| Crystal | Functional | Result |
|---|---|---|
| cubic GaP(110) on top of cubic SrTiO₃(110), fit 3 | r2SCAN+rVV10 with HSE06 band edges | ΔEv (GaP relative to SrTiO₃) 1.67 eV; ΔEc (GaP relative to SrTiO₃) 0.551 eV |
| cubic ZrIr₃(110) deposited on cubic CoSi₂(110), fit 2 | r2SCAN+rVV10 | separation work 5.13 J/m^2; shortest distance across the interface 2.35 Å; Φ(ZrIr₃) − Φ(CoSi₂) -0.163 eV |
| tetragonal AlGaAs₂(100) [zincblende (110)] deposited on cubic GaAs(110) | r2SCAN+rVV10 | separation work 1.86 J/m^2; shortest distance across the interface 2.45 Å; interface dipole barrier -0.0560 eV |
| monoclinic HfSe₃(101̄) on top of tetragonal CuInSe₂(101), fit 2 | r2SCAN+rVV10 with HSE06 band edges | ΔEv (HfSe₃ relative to CuInSe₂) 0.279 eV; ΔEc (HfSe₃ relative to CuInSe₂) 0.364 eV |